Computed values

Formula, Symmetry, Case, Method, Remark, log10 of the equilibrium concentration of dissolved I in atoms per host atom at 100 °C, log10 of the equilibrium concentration of dissolved I in atoms per host atom at 400 °C, log10 of the equilibrium concentration of dissolved I in atoms per host atom at 800 °C
rhodium, "Fm-3m, No. 225", "I at a vacancy trap site, vacancies in equilibrium, under 1 bar of I2, if no compound forms", r2SCAN, not checked against measurements, -38.0, -23.1, -16.1
tungsten, "Im-3m, No. 229", "I at a vacancy trap site, vacancies in equilibrium, under 1 bar of I2, if no compound forms", PBEsol on rescaled r2SCAN geometries, not checked against measurements, -63.3, -37.3, -25.1
iridium, "Fm-3m, No. 225", "I at a vacancy trap site, vacancies in equilibrium, under 1 bar of I2, if no compound forms", RPBE on rescaled r2SCAN geometries, not checked against measurements, -68.5, -39.9, -26.6
cubic titanium nitride, Fm3̄m, "Iᵢ defect, kick-out configuration with I on the N site, in equilibrium with 1 bar I2, provided no compound precipitates", RPBE on rescaled r2SCAN geometries, "not checked against measurements; the small cell strains the interstitial, raising its energy", -195.8, -110.6, -71.1